Calculated properties

* ordered Mg<sub>0.5</sub>Zn<sub>0.5</sub>O (space group R-3m), R-3m order with 38% unlike pairs: rigid-ion Morse (force field) V/N 9.3 A^3/atom
* InGa<sub>4</sub>AlSb<sub>6</sub> (space group Cm): DFT-LDA V/N 28.8 A^3/atom
* TmNi₄Al₈ (space group I4/mmm, tetragonal): DFT (PBE) formation enthalpy -0.59 eV/atom
* Ge2SbGaTe5 (space group P3m1): DFT-LDA V/N 27.2 A^3/atom
* ordered In<sub>0.4</sub>Al<sub>0.6</sub>As<sub>0.6</sub>Sb<sub>0.4</sub> (space group R3m): DFT (PBE) (remark: doubtful: it includes the strain energy of another functional's geometry) formation enthalpy -0.25 eV/atom
* selenium (Se) (space group Pm-3m), started as R-3m: DFT-LDA bulk modulus B<sub>0</sub> 87 GPa [experiment: Se (P3121): bulk modulus = 8.3 GPa (298 K)]
* ZrCo<sub>2</sub>H<sub>4</sub> (space group I4<sub>1</sub>/a), on the lattice of ZrV2H4: DFT (PBE) mean nearest-neighbour (NN) spacing 1.755 Å, Co-site bond length averaged over the 4 nearest neighbours 1.723 Å
* VPtS<sub>2</sub>Se<sub>2</sub> (space group P3m1): DFT-LDA electronic density of states near the Fermi level (within about 0.2 eV) 0.414 states/eV per atom, spin polarization ratio near the Fermi energy 70.87 %, largest local spin magnetic moment μ<sub>spin</sub> 1.168 Bohr magnetons